According to r2SCAN-D4//PBE0-D3(BJ), the gas-phase reaction SiI3CH3 → SiI2CH3 + I has an enthalpy change for the reaction at 298 K of 277.7 kJ/mol.
According to r2SCAN, an O atom (neighbours Zn at 1.93 Å (which has 4 O), Zn at 1.95 Å (4 O), Zn at 2.00 Å (4 O), Zn at 2.13 Å (4 O)) in amorphous GaZnO_x (Ga/Zn = 1/2) (melt-quench model no. 1, without defects) (remark: not checked against measurements; a learned potential made the glass) has an O 1s binding energy shift in the initial-state approximation, relative to the O mean in the pristine film of 0.11 eV.
At the r2SCAN level, an O atom (bonded to 2 In, 1 Ga and 1 Zn; 3.55 Å from the defect) at interstitial H (charge +1; as a hydroxyl; nearest metals Zn at 2.5 Å, In at 2.8 Å, In at 2.8 Å, Ga at 3.0 Å and In at 3.1 Å) in InGaZnO4 quenched into the amorphous state at 270 K ps⁻¹ (remark: not checked against measurements; a learned potential made the glass; without the cell's charged background, about 0.2 eV higher per unit of positive charge; with the core hole its sign may differ) shows an O 1s binding energy shift in the initial-state approximation, relative to the O mean in the pristine film of 0.36 eV and an initial-state O 1s core-level binding energy shift relative to the same atom in the defect-free structure of 0.43 eV.
According to r2SCAN+rVV10, a slab model of the tetragonal Hf0.5Zr0.5O2 (101) surface (P42/nmc, free-standing, 6 cation layers) (indexed on a 3.6 × 3.6 × 5.2 Å cell, Hf and Zr in alternate planes, bare, doped with 1 Ti for Hf per 45 Å² cell, dopants in the outermost cation layer) (remark: not checked against measurements; the doped film is only metastable) has a doping reaction energy (reactant: rutile TiO2, by-product: monoclinic HfO2) of 0.184 eV per Ti and a change in vacuum-level discontinuity on dopant incorporation (surface near the dopants minus remote surface) of -0.21 eV.
According to transition-state theory on optB88-vdW//r2SCAN+rVV10, the reaction O-H* + RuO4 → O-RuO3(OH)* at a full inhibitor layer of 2,2,6,6-tetramethyl-3,5-heptanedione (enol) (bound by Hthd + OH* → C11H19O2* + H2O; 1.4 per nm²), less one molecule per cell, on a-SiO2 (4.1 OH/nm²) (lateral cell area 1.45 nm², under 10 Pa of gas) (remark: not checked against measurements; one patch of a glass that a learned potential made; the slab has a lower form; with estimated vibrations) has a lg(k/s⁻¹) for the reaction starting from the adsorbed state, 250 °C of 0.5.
According to r2SCAN, a substrate-free layer, 0.56 nm thick, parallel to the (100) plane of PtSi (platinum monosilicide) [Pnma, No. 62] (8 atomic planes, both surfaces ending in Si 0.96 Å above the adjacent Pt plane as cut) has a density of states at the Fermi level of 0.610 states/(eV atom).
At the r2SCAN level, scandium on an indium site at a coherent twin boundary (CTB) on (111) in InAs (indium monoarsenide) [F-43m, No. 216] (twinned by rotation, not reflection, net charge 0) shows a Bader charge on Sc at the site closest to the fault plane of 1.69 e, a nearest-neighbor distance of Sc on the site nearest the fault plane of 2.63 Å, a net atomic charge of Sc from Bader analysis, far from the fault of 1.69 e, a dNN(Sc) far from the fault of 2.633 Å and a ΔV_rel at a site remote from the fault plane of 0.1 Å³.
At the r2SCAN ΔSCF on r2SCAN+rVV10 geometries level, a surface Mo atom (bonded to 10 Mo, and to 2 O of the adsorbate; 0.1 Å above the adsorbate-free surface's top heavy atom; one of 2 alike) beside reacted RuO4 (split into ORu (on Mo) and 3 × O (on Mo)) on clean Mo(110) (coverage 0.89 × 10¹⁴ cm⁻²) (remark: its lab check passed, but had no case like this; other products may be lower) shows a Mo 3d5/2 core-electron binding energy (CEBE) from EF on a scale anchored to one measured line of 228.16 eV, a Mo 3d5/2 core-level shift with respect to the substrate line of 0.26 eV, a Mo 3d5/2 core-level shift excluding final-state screening, relative to the same line of the substrate of 0.39 eV and a final-state component of the Mo 3d5/2 CLS (referenced to the substrate line) of -0.13 eV.
At the RPBE level, MgO (magnesium monoxide) [Fm-3m, No. 225] (tensile axis ∥ [110], all other σij = 0) (remark: past the first instability in r2SCAN) shows a tensile Cauchy stress σ at a strain of 17.5% of 25.1 GPa, a tensile Cauchy stress σ at a strain of 20% of 26.1 GPa, a tensile Cauchy stress σ at a strain of 22.5% of 26.6 GPa, a tensile Cauchy stress σ at a strain of 25% of 26.8 GPa, a tensile Cauchy stress σ at a strain of 27.5% of 26.7 GPa and a tensile Cauchy stress σ at a strain of 30% of 26.5 GPa.
At the rev-vdW-DF2 level, CH3NC(CH2)NCH3 adsorbed on the Ru(10-11) surface shows a net Bader charge of the adsorbate of -0.81 e, a ΔΦ_ads at an area of 0.93 nm² per adsorbate of -1.11 eV and a highest harmonic vibrational frequency of the adsorbate of 3089 cm-1.
According to PBEsol, the Si-terminated fluorite CoSi2(111) / 7 atomic planes of Ta-terminated rock-salt TaN(111) / Si-terminated fluorite CoSi2(111) junction (listed from the bottom up, matched at 9:13:9 surface cells, strained by up to 0.4%, each crystal's close-packed rows turned from the last one's by 14° then 14°, the two leads aligned) (remark: the same calculation in r2SCAN missed its lab check; an idealized interface; a lower structure may exist) has a Wa, TaN/overlying CoSi2 interface of 3.62 J/m².
According to r2SCAN with a full core hole, an O atom (of a hydroxyl; neighbours Ga at 1.86 Å (which has 4 O), Zn at 1.91 Å (4 O); H at 1.005 Å; 1.0 Å from the defect) at interstitial H (charge +1; as a hydroxyl; nearest metals Zn at 2.4 Å, Ga at 2.5 Å, Zn at 2.6 Å, Zn at 2.8 Å and Zn at 2.9 Å) in a-InGaZnO (In:Ga:Zn = 1:3:6) (1 eV broadening, energies calibrated against the measured ZnO peak) (remark: not checked against measurements; a learned potential made the glass) has an O K-edge absorption cross section at the 1st of 3 peaks of 0.87 Mb, an O K-edge XAS peak cross-section (peak 2 of 3) of 1.60 Mb and a σ_abs at the 3rd of 3 O K-edge peaks of 0.45 Mb.
According to CCSD(T)//ωB97X-D3(BJ), the gas-phase dissociative electron attachment e⁻ + Al(NEt2) → Al + NEt2⁻ (remark: not checked against measurements) has a thermodynamic threshold (T = 0 K) of 3.00 eV.
At the LAK on r2SCAN geometries level, an O atom (bonded to 1 In, 1 Ga and 1 Zn at 1.83 to 2.16 Å) in amorphous In-Ga-Zn oxide (In:Ga:Zn = 4:2:3) (defect-free, quenched sample 3) (remark: such values missed their lab check; a learned potential made the glass) shows a ¹⁷O quadrupole coupling C_Q (eQV_zz/h) of 2.61 MHz.
At the PBE0-D3(BJ)/SMD//B3LYP-D4 with no outer waters level, the aqueous conversion of [MnCl4(H2O)2]⁻ (octahedral, quintet) to [MnCl4(H2O)]⁻ (square pyramidal, quintet) (water in the balanced reaction taken as liquid) (remark: not checked against measurements) shows a change in standard Gibbs free energy at 25 °C of -5.9 kJ/mol.
At the r2SCAN + a Boltzmann size-effect model level, L21 AlHfCu2 ((001) surface orientation, in-plane transport direction orthogonal to [110], no grain boundaries, purely diffuse surface scattering) (remark: not checked against measurements; its bulk resistivity comes from a calculation that missed its lab check) shows a thin-film resistivity at 295 K and 5 nm thickness of 20.9 micro-ohm cm, a thin-film resistivity at 295 K and 10 nm thickness of 17.1 micro-ohm cm and a thin-film resistivity at 295 K and 20 nm thickness of 15.0 micro-ohm cm.
According to LAK ΔSCF on r2SCAN geometries, the metal atom (of those within 4 Å) whose 1s level changes most at interstitial H (charge +1) in amorphous GaZnO_x (Ga/Zn = 1/1) (remark: not checked against measurements; a learned potential made the glass; some sites include a lasting rearrangement of the glass) has a site-to-site variation (1σ) in the Ga 2p core-level shift across the 5 sites where the atom in question is Ga of 0.25 eV.
According to ωB97X-D3(BJ) (ωB97X-V for some structures), the gas-phase oxidative addition Ru(cymene) + SiH2Cl2 → RuH(SiHCl2)(cymene) (cymene: p-cymene) has an entropy change of the reaction at 298 K and 1 bar of -201.7 J/(mol K) and a ΔZPE of reaction of 9.4 kJ/mol.
According to PBEsol on r2SCAN+rVV10 geometries, a rutile TiO2 supercell of 8 formula units containing 1 oxygen vacancy and 2 N substituting for O (minimum-energy arrangement among those tried, cell and ions relaxed to zero stress, Imm2, a ≤ b along the undistorted rutile axes) (remark: not checked against measurements) has a mean Z*aa(Ti) of 5.44 e, an avg. Ti Born effective charge (BEC, bb component) of 5.44 e, a mean Ti Born charge Z* parallel to the c axis of 6.76 e, a mean Z*aa(O) of -2.88 e, an avg. O Born effective charge (BEC, bb component) of -2.88 e and a mean O Born charge Z* parallel to the c axis of -3.46 e.
According to r2SCAN ΔSCF on r2SCAN+rVV10 geometries, a C atom (bonded to O and 2 C) of intact adsorbed acetylacetone (enol) on clean CoSi2(111) surface with Si–Co–Si trilayer termination (coverage 0.91 × 10¹⁴ cm⁻²) (remark: not checked against measurements) has a core-level C 1s binding-energy shift (relative to C bonded to O and 2 C in gaseous Hacac, 1.31, 1.38 and 1.49 Å from its heavy neighbours, after adding the adsorbate-free surface's work function) of -1.81 eV, an initial-state part of the C 1s shift (relative to C bonded to O and 2 C in gaseous Hacac, 1.31, 1.38 and 1.49 Å from its heavy neighbours, after adding the adsorbate-free surface's work function) of 2.01 eV and a final-state (screening) part of the C 1s shift (relative to C bonded to O and 2 C in gaseous Hacac, 1.31, 1.38 and 1.49 Å from its heavy neighbours, after adding the adsorbate-free surface's work function) of -3.82 eV.
According to r2SCAN on r2SCAN+rVV10 geometries, one N2 molecule in amorphous Si:H at 10 at.% H concentration (cell composition H12Si108) (lowest-energy site in one cell, centered 2.61 Å from the nearest atom of the pristine glass, shortest contact N–H 2.57 Å) (remark: not checked against measurements; a learned potential made the glass; for the intact gas, which may also react with the glass) has a dissolution energy (referenced to the free gas, negative if favorable) of 0.00 eV.
At the transition-state theory on rev-vdW-DF2//r2SCAN+rVV10 level, the reaction Al(CH3)3(g) + NH2* → NH(Al(CH3)2)* + CH4(g) (exchange with a surface group; the two bonds swap partners) at a surface In atom on H/InN(0001), with the reaction site excluded from the H coverage (75% H coverage of the top-layer atoms, H bonded to a neighbouring In, lateral cell area 1.30 nm²) (remark: not checked against measurements; other bonds change too; the surface rearranged as it relaxed) shows a log10(rate/s⁻¹) per free site from the gas at 1 Torr, 400 °C of 0.7, a log10(rate/s⁻¹) per free site from the gas at 1 Torr, 550 °C of 0.6 and a log10(rate/s⁻¹) per free site from the gas at 1 Torr, 700 °C of 0.6.
According to r2SCAN+rVV10, a full inhibitor layer of trimethylamine (bound by NMe3 → C3H8N* + ½ H2) on clean W(110) (1.48 nm² supercell, coverage of 3.4 molecules/nm²) (remark: its electronic state is in doubt) has a mean surface-adsorbate N-W bond length of 2.33 Å, a mean surface-adsorbate C-W bond length of 2.41 Å, an average Bader partial charge of the largest surface-bound fragment of a molecule of -0.60 e and a change in surface dipole moment per simulation cell from the uninhibited surface (positive when its positive end faces outward) of 2.21 e Å.
At the HSE06 on r2SCAN+rVV10 geometries level, polar orthorhombic ZrO2 (space group 29) with cation-site Ca at 3.12% and compensating O vacancies on 1.56% of the O sublattice (in-plane lattice fixed to the polar phase's (001) plane at +2% biaxial strain, most stable orientation of this phase, one Zr31CaO63 special quasirandom structure) (remark: not checked against measurements) shows a computed band gap Eg (counting any defect levels) of 5.05 eV.
At the optB86b-vdW on r2SCAN geometries level, an In_Si center in TiSi2 (titanium disilicide) [Fddd, No. 70] (remark: not checked against measurements) shows a defect formation energy of dissolved In, chemical potentials fixed by bulk In and bulk Si of 1.79 eV.
At the PBE0-D4//rev-vdW-DF2 level, the sublimation In2(OtBu)6(s) → In2(OtBu)6(g) (molecular crystal, space group P-1, 1 formula unit per primitive cell, an ordered model of a disordered crystal) (remark: the same calculation in rev-vdW-DF2 missed its lab check on differences between like compounds) shows a static sublimation energy without vibrational contributions of 122.2 kJ/mol, a subl. enthalpy (298 K) of 118.7 kJ/mol and a dispersion component (D4) of the static energy of sublimation of 150.1 kJ/mol.
According to HSE06 on r2SCAN+rVV10 geometries, polar orthorhombic (Pca21) HfO2 with Al on 6.25% of the cation sites and F on 3.12% of the anion sites (stress-free, one quasi-random Hf30Al2O62F2 cell) (remark: not checked against measurements) has a computed band gap Eg (counting any defect levels) of 6.14 eV.
At the r2SCAN level, O at the Σ11 (332)[1-10] symmetric tilt grain boundary of fcc Cu (A = 1.20 nm² per solute) (remark: only its sign was checked against measurements) shows an effect of solute on work of separation, per solute atom, Rice-Wang (positive = cohesion-enhancing, negative = embrittling), ground-state solute site on either fracture surface of -1.17 eV and a change in the Griffith work of interfacial separation due to the solute (most stable site on either fracture surface) of -0.16 J/m².
According to r2SCAN+rVV10, the reaction Si-O + H2O → Si-OH + H-O of one molecule with one Si-O bond in hydrogen-free silicon oxycarbide glass with 9 atomic percent carbon (simulated as Si42C10O64) (unreacted molecule beside one Si–O bond (1.67 Å, chosen for a low saddle-point energy), Si under attack 4-fold coordinated by O, leaving O 2-fold by Si at 133° to the bond) (remark: the glass is a bond-switching model; other bonds change too) has an atoms-in-molecules (AIM) charge on the Si undergoing attack of 3.26 e, a Bader charge of the leaving oxygen of -1.61 e, a QTAIM charge of the molecule's O atom of -1.32 e and a Bader charge on the transferred H atom of 0.67 e.
According to r2SCAN+rVV10, a free-standing fluorite (Fm-3m) CeO2(100) slab with 6 cation layers (with 1 adsorbed NH3 per face in a 29 Å² surface unit cell) (remark: not checked against measurements) has a surface formation energy (mean of both faces, relative to the crystal and free NH3 at 0 K) of 1.37 J/m², an energy relative to the bulk cubic (fluorite, Fm-3m) phase and free NH3 at 0 K of 420.4 meV per cation and an integral adsorption energy per NH3, starting from the uncovered film (negative for exothermic uptake) of -1.006 eV.
At the r2SCAN on HSE06 geometries level, the Zn_Si–Fe_i complex in diamond cubic elemental silicon [Fd-3m, No. 227] (charge -1, spin 3/2, about C3v symmetry, nucleus: Si with 4 Si at 2.35 to 2.39 Å and 1 Fe at 2.80 Å, 2.8 Å from the atom with the most spin, mean of 3 alike) (remark: the isotropic part lacks core polarization) shows a Fermi-contact hyperfine coupling a for silicon-29 of -6.33 MHz and an anisotropic part b of the silicon-29 hyperfine interaction (where A∥ = a + 2b) of 0.94 MHz.
According to r2SCAN+rVV10, monoclinic (P21/c) Hf0.5Zr0.5O2 with Sn on 6.25% of the cation sites (clamped to the polar phase's (111) plane at 0% biaxial strain, in its own lowest orientation, one quasi-random Hf15Zr15Sn2O64 cell) (remark: not checked against measurements; the monoclinic phase is strongly distorted) has a computed band gap Eg (counting any defect levels) of 4.57 eV.